First-principles data

formula & functional & remark & result \\
\hline
SnF$_4$(001) covered by Co$_2$FeAl(100) & r2SCAN+rVV10 with HSE06 band edges & this method failed a lab check: a barrier's change between two metals on one substrate & Φ$_{Bn}$ -0.0288 eV; Φ$_{Bp}$ 5.57 eV \\
CaS(100) covered by Nb$_4$O$_5$(100) & r2SCAN+rVV10 with HSE06 band edges & this method failed a lab check: a barrier's change between two metals on one substrate & Φ$_{Bn}$ 0.504 eV; Φ$_{Bp}$ 2.89 eV \\
AlSb(111)B covered by WSi$_2$(110), fit 3 & r2SCAN+rVV10 with HSE06 band edges & this method failed a lab check: a barrier's change between two metals on one substrate & Φ$_{Bn}$ 0.696 eV; Φ$_{Bp}$ 0.858 eV \\
CdF$_2$(111) covered by ScAl$_3$(111) & r2SCAN+rVV10 with HSE06 band edges & this method failed a lab check: a barrier's change between two metals on one substrate & Φ$_{Bn}$ 0.0806 eV; Φ$_{Bp}$ 5.14 eV \\
MgBr$_2$(0001) covered by TiN(100) & r2SCAN+rVV10 with HSE06 band edges & this method failed a lab check: a barrier's change between two metals on one substrate & Φ$_{Bn}$ 0.168 eV; Φ$_{Bp}$ 5.29 eV \\
cubic CuI(110) covered by FeRh(110) & r2SCAN+rVV10 with HSE06 band edges & this method failed a lab check: a barrier's change between two metals on one substrate & Φ$_{Bn}$ 1.22 eV; Φ$_{Bp}$ 1.34 eV \\
Li$_3$Sb(111) covered by In(110) & r2SCAN+rVV10 with HSE06 band edges & this method failed a lab check: a barrier's change between two metals on one substrate & Φ$_{Bn}$ 0.618 eV; Φ$_{Bp}$ 0.410 eV \\
VN on InAs(110) & r2SCAN with HSE06 band edges & this method failed a lab check: a barrier's change between two contacts on one III–V crystal; this method failed a lab check: a barrier's change between two nitrides or other such compounds on Si or Ge & Φ$_{Bn}$ -0.531 eV; Φ$_{Bp}$ 0.780 eV \\
ZnTe(001)/Ti$_2$AlC interface & r2SCAN with HSE06 band edges & this method failed a lab check: a barrier's change between two contacts on one III–V crystal; this method failed a lab check: a barrier's change between two nitrides or other such compounds on Si or Ge & Φ$_{Bn}$ 0.882 eV; Φ$_{Bp}$ 1.08 eV \\
TiN(001)/Sr-terminated SrHfO$_3$(101) interface & r2SCAN+rVV10 with HSE06 band edges & - & Φ$_{Bn}$ 0.988 eV \\
Fe(110)/LaInO$_3$(001) interface & r2SCAN+rVV10 with HSE06 band edges & - & Φ$_{Bn}$ 0.981 eV \\
PtGa2 on Ge(001) & r2SCAN with HSE06 band edges & this method failed a lab check: a barrier's change between two nitrides or other such compounds on Si or Ge & Φ$_{Bn}$ 0.704 eV; Φ$_{Bp}$ -0.0513 eV \\
Ga$_7$Te$_{10}$(01$\bar{1}$2) covered by PdCoO$_2$(01$\bar{1}$2) & r2SCAN+rVV10 with HSE06 band edges & this method failed a lab check: a barrier's change between two metals on one substrate & Φ$_{Bn}$ 0.711 eV; Φ$_{Bp}$ 0.777 eV \\
Ga$_2$AsSb(001)/TaC interface & r2SCAN with HSE06 band edges & this method failed a lab check: a barrier's change between two contacts on one III–V crystal; this method failed a lab check: a barrier's change between two nitrides or other such compounds on Si or Ge & Φ$_{Bn}$ 0.0522 eV; Φ$_{Bp}$ 0.359 eV \\
Ni(001)/ScPO$_4$(100) interface & r2SCAN+rVV10 with HSE06 band edges & - & Φ$_{Bn}$ 2.24 eV \\
R-3m Sb(01-15) on P21/m V2O5(001) & r2SCAN+rVV10 with HSE06 band edges & this method failed a lab check: a barrier's change between two metals on one substrate & Φ$_{Bn}$ 0.363 eV; Φ$_{Bp}$ 2.47 eV \\
I4/mmm Hf3Te2(001) on P4/nmm LaOBr(001) & r2SCAN+rVV10 with HSE06 band edges & this method failed a lab check: a barrier's change between two metals on one substrate & Φ$_{Bn}$ 1.39 eV; Φ$_{Bp}$ 3.63 eV \\
Li$_3$Sb(111) covered by TiB(101) & r2SCAN+rVV10 with HSE06 band edges & this method failed a lab check: a barrier's change between two metals on one substrate & Φ$_{Bn}$ 0.309 eV; Φ$_{Bp}$ 0.719 eV \\
1L-PtS$_2$/IrO$_2$(110) interface & r2SCAN+rVV10 with HSE06 band edges & this method failed a lab check: a barrier's change between two contacts, against spectra & Φ$_{Bn}$ 1.43 eV; Φ$_{Bp}$ 1.22 eV \\
SrTiO$_3$(110) covered by V$_3$Si(110) & r2SCAN+rVV10 with HSE06 band edges & this method failed a lab check: a barrier's change between two metals on one substrate & Φ$_{Bn}$ 0.0819 eV; Φ$_{Bp}$ 3.25 eV \\
Aem2 Ta3S2(010) on Cmce BaSiN2(010) & r2SCAN+rVV10 with HSE06 band edges & this method failed a lab check: a barrier's change between two metals on one substrate & Φ$_{Bn}$ 3.71 eV; Φ$_{Bp}$ 0.432 eV \\
1L-InSe/Ti(10$\bar{1}$1) interface & r2SCAN+rVV10 with HSE06 band edges & the sheet didn't stay whole; this method failed a lab check: a barrier's change between two contacts, against spectra & Φ$_{Bn}$ 0.905 eV; Φ$_{Bp}$ 1.51 eV \\
ScSi on InP(001) & r2SCAN with HSE06 band edges & this method failed a lab check: a barrier's change between two contacts on one III–V crystal; this method failed a lab check: a barrier's change between two nitrides or other such compounds on Si or Ge & Φ$_{Bn}$ 0.202 eV; Φ$_{Bp}$ 1.13 eV \\
LaP(100) covered by TiIr$_3$(100) & r2SCAN+rVV10 with HSE06 band edges & this method failed a lab check: a barrier's change between two metals on one substrate & Φ$_{Bn}$ -0.377 eV; Φ$_{Bp}$ 0.451 eV \\